Computed values

| Formula | Space group | Theory | Result |
|---|---|---|---|
| tetragonal Zr-Pt-Au compound ZrPtAu | I4mm | r²SCAN | unscreened plasma energy of free electrons 4.55 eV; least unscreened plasma energy over polarisations 4.31 eV; lowest plasmon 0.89 eV; interband onset 0.83 eV; width of clear window above plasmon 0.00 eV; sunlight absorbed by an opaque piece 54 % |
| orthorhombic Ru-Al compound RuAl6 | Cmcm | r²SCAN | unscreened plasma energy of free electrons 3.36 eV; least unscreened plasma energy over polarisations 1.94 eV; lowest plasmon 18.29 eV; sunlight absorbed by an opaque piece 39 %; daylight through a 10 nm film 12 %; width of hyperbolic range 0.00 eV |
| cubic Sr-Y-Ag-Sn compound SrYAgSn | F-43m | r²SCAN | unscreened plasma energy of free electrons 2.96 eV; lowest plasmon 11.53 eV; sunlight absorbed by an opaque piece 48 %; daylight through a 10 nm film 26 %; mean interband ε2 from 800 to 2500 nm 19 |
| monoclinic Ti3NS3 | P21/m | r²SCAN | unscreened plasma energy of free electrons 2.29 eV; least unscreened plasma energy over polarisations 0.78 eV; lowest plasmon 21.52 eV; sunlight absorbed by an opaque piece 54 %; daylight through a 10 nm film 35 %; width of hyperbolic range 0.01 eV |